- breakup of a C6 chain into 2 CCC units (all species adsorbed) on the (10-15) face of ruthenium, chain-C6: a chain of bare carbon atoms: rev-vdW-DF2 (remark: not checked against measurements) reaction energy for separately adsorbed reactants and products 0.04 eV